{"compound": "PbInN", "space_group": "P4/nmm", "method": "TM", "volume [Å³ per atom]": 19.7}